| Crystal | Case | Functional | CN_eff(Sc) | Average length of bonds to Sc [angstrom] | CN_eff(Zr) | Average length of bonds to Zr [angstrom] | CN_eff(O) | Average length of bonds to O [angstrom] |
|---|---|---|---|---|---|---|---|---|
| ZrO2:Sc (6.25 cat%) in the monoclinic P21/c phase with compensating V_O on 1.56% of sites | epitaxially strained to the (001) plane of the polar phase at -1% biaxial strain, in its own lowest-energy orientation, single Zr30Sc2O63 SQS | r²SCAN+rVV10 | 6.2 | 2.118 | 6.6 | 2.128 | 3.4 | 2.128 |